| Crystal | Case | Theory | Surface formation energy [J/m²] |
|---|---|---|---|
| rutile-type RuO2 | (0 0 1) slab, 7.7 Å thick layer | MACE-MPA-0 (machine-learned potential) | 1.71 |